First-principles data

When an O atom (bonded to 1 In and 2 Ga; 3.06 Å from the defect) at an O vacancy holding two H (charge +2; as one H on metal and a hydroxyl; the missing O was bonded to 2 Ga and 1 Zn; nearest metals Ga at 1.6 Å, Zn at 2.7 Å, Ga at 2.8 Å, Ga at 2.8 Å and Ga at 3.1 Å) in a-In–Ga–Zn–O with cation ratio In:Ga:Zn = 1:2:1 is calculated with LAK on r²SCAN geometries (remark: such values missed their lab check; a learned potential made the glass), the ¹⁷O QCC (C_Q) is 4.39 MHz.

We ran LAK on r²SCAN geometries on an O atom (bonded to 1 In and 2 Ga; to 2 In and 2 Ga without the defect; 3.35 Å from the defect) at an O vacancy with one H 2.6 Å away (charge -1; as H on metal; the missing O was bonded to 3 In and 1 Ga; the metals nearest to the vacant site are In at 1.7 Å, Ga at 2.2 Å, In at 2.2 Å, Ga at 2.5 Å and Ga at 3.5 Å) in amorphous In-Ga oxide (In:Ga = 2:1) (remark: such values missed their lab check; a learned potential made the glass; metals trap two of the electrons, and in HSE06 such forms are almost never as stable as charge +1) and found that its ¹⁷O QCC (C_Q) is 4.75 MHz.

We ran HSE06 on r²SCAN geometries on an O atom (bonded to 1 In, 1 Ga and 1 Zn; 3.46 Å from the defect) at an O vacancy (charge 0; the missing O was bonded to 2 Ga; nearest metals Ga at 1.7 Å, Ga at 1.7 Å, Zn at 2.7 Å, Ga at 2.9 Å and Zn at 3.1 Å) in a-In–Ga–Zn–O with cation ratio In:Ga:Zn = 1:4:1 (remark: such values missed their lab check; a learned potential made the glass) and found that its ¹⁷O QCC (C_Q) is 6.06 MHz.

When an O atom (bonded to 1 Ga and 3 Zn at 1.85 to 2.17 Å) in a-In–Ga–Zn–O with cation ratio In:Ga:Zn = 3:2:1 (defect-free, quenched sample 6) is calculated with r²SCAN (remark: such values missed their lab check; a learned potential made the glass), the ¹⁷O QCC (C_Q) is 3.72 MHz and the asymmetry parameter η of the electric field gradient tensor is 0.85.